When a Fm3̄m RbCl(100)/P6₃/mmc MoTe₂(0001) junction is calculated with r²SCAN+rVV10, the work of separation (WoS) is 0.212 J m-2, the closest atomic contact across the interface is 3.74 Å and the interfacial dipole energy is -0.294 eV.

When F-43m ZnTe(110) on Cmcm Ta3N5(001) is calculated with r²SCAN+rVV10, the work of separation (WoS) is 0.598 J m-2, the closest atomic contact across the interface is 1.97 Å and the interfacial dipole energy is 0.230 eV.

When a P6₃/mmc Hf(0001)/Fm3̄m Na₂S(111) junction is calculated with r²SCAN+rVV10 (remark: this method failed a lab check: work of separation), the work of separation (WoS) is 0.752 J m-2.

We ran r²SCAN+rVV10 on a Cmcm CaAg(001)/F4̄3m BAs(111)A junction, lattice match 3 (remark: this method failed a lab check: work of separation) and found that its work of separation (WoS) is 2.41 J m-2.

When a F4̄3m ZnS(110)/Fm3̄m NdN(100) junction is calculated with r²SCAN+rVV10, the work of separation (WoS) is 0.936 J m-2, the closest atomic contact across the interface is 2.01 Å and the interfacial dipole energy is 1.86 eV.

When an I4̄2d CuBSe₂(110)/Cmce FeSi₂(010) junction is calculated with r²SCAN+rVV10, the work of separation (WoS) is 1.06 J m-2, the closest atomic contact across the interface is 2.06 Å and the interfacial dipole energy is 0.142 eV.

We ran r²SCAN+rVV10 on an I4̄2d AgInS₂(101)/P2/c ScNbO₄(010) junction and found that its work of separation (WoS) is 0.547 J m-2, its closest atomic contact across the interface is 2.15 Å and its interfacial dipole energy is 0.759 eV.

When Fm-3m CdO(100) on P2/c MgWO4(010) is calculated with r²SCAN+rVV10, the work of separation (WoS) is 1.04 J m-2, the closest atomic contact across the interface is 2.15 Å and the interfacial dipole energy is -0.563 eV.

We ran r²SCAN+rVV10 on a Fm3̄m KCl(110)/Imma Zn₂SnO₄(010) [spinel (110)] junction, lattice match 3 and found that its work of separation (WoS) is 0.807 J m-2, its closest atomic contact across the interface is 2.55 Å and its interfacial dipole energy is -1.34 eV.

We ran r²SCAN+rVV10 on a Fm3̄m Cu(110)/Pnma Sr₃SiO(100) junction (remark: this method failed a lab check: work of separation) and found that its work of separation (WoS) is 1.37 J m-2.

We ran r²SCAN+rVV10 on a R3̄m Pt₃Te₄(0001)/P3̄m1 CaO₂H₂(0001) junction (remark: this method failed a lab check: work of separation) and found that its work of separation (WoS) is 0.243 J m-2.

We ran r²SCAN+rVV10 on a Fm3̄m KF(100)/Fm3̄m BaO(100) junction and found that its work of separation (WoS) is 0.771 J m-2, its closest atomic contact across the interface is 2.75 Å and its interfacial dipole energy is -0.222 eV.